Calculations on a W atom (in F4H2NW; bonded to 4 F and N, and to N of the surface) of the adsorbed product of the step N-WF5* + NH3 → N-WF4(NH2)* + HF (earlier: WF6 binds at N-H and loses F as HF) on Si3N4(0001) (β phase, NH2: 6.0 nm⁻², NH: 6.0 nm⁻²) (surface coverage 0.67 nm⁻²) with HSE06 ΔSCF on r²SCAN+rVV10 geometries (remark: its lab check passed, but had no case like this; its calibration, in a metal, may not carry over; the product may have lower forms; less sure, as electrons probably drifted into a level that the hole pulls down; functionals disagree widely; less sure for a transition metal in a compound) yield a W 4f7/2 core ionization energy (relative to the vacuum level of the surface with no adsorbate, calibrated using one experimental peak) of 39.28 eV.
With RPBE at r²SCAN's lattice, we obtain for a nearest-neighbor H_i–H_i pair in rock-salt magnesium monoxide (charge 0, C3v symmetry, local vibrational mode: the 3rd highest of 4, mainly a rattling of the whole H2 molecule, 2-fold degenerate) (remark: the structure may be metastable in r2SCAN; the structure changed as it relaxed) a harmonic frequency calculated in the 78-atom host supercell with one k-point of 1139 cm-1.
With LAK on r²SCAN geometries, we obtain for an O atom (bonded to 2 In and 2 Zn at 1.98 to 2.20 Å) in amorphous InGaZnO4 with a low mass density of 5.53 g cm⁻³ (defect-free quenched configuration #7) (remark: such values missed their lab check; a learned potential made the glass) a ¹⁷O C_Q of 1.17 MHz.
Calculations on O_i in the W(110)/a-SiO2/W(110) stack with 1.8 excess O per nm² (interface 2, 8.6 Å from the electrode's outermost plane, within the amorphous SiO2, 8.8×10¹³ per cm²) with LAK (remark: one site in one model; unstable Bader basins) yield a defect-to-electrode electron transfer (Bader charge analysis) of -0.38 and a Bader charge on O of -1.63 e.